Task: estimate the r²SCAN+rVV10 result for the reaction O-H* + MoCp2H2 → O-MoH(C5H5)2* + H2 (MoCp2H2 = bis(cyclopentadienyl)dihydridomolybdenum) on methylated amorphous SiO₂ with 2.8 Si-CH₃/nm² and 1.4 OH/nm² (model of SiOCH) (lateral cell area: 1.45 nm²) (remark: one patch of a glass that a learned potential made; the slab may have a lower form).
Answer: length of the new Mo-O bond in the product 2.07 Å